Calculated properties

crystal; space group; system; theory; result
YMnC2; Cmcm; spins up-up-down-down; DFT (PBEsol); V/N 12 Å3/atom
Hf₂PbSr₃O₉; No. 164; -; LDA (VWN); computed direct band gap 3.327 eV
Ni₅PtFeMn; No. 123; -; PET-OMat-S (machine-learned potential); E_f -0.1 eV/atom
TbLiS2; R-3m; -; hybrid DFT (HSE06); maximum site-projected spin moment 5.898 μ_B